DFT results

RPBE run on a 3-atom In cluster on Pt(111), unreacted with the surface (remark: the same calculation in r2SCAN+rVV10 missed its lab check) finished: E_upright/heaped − E_flat = 1.29 eV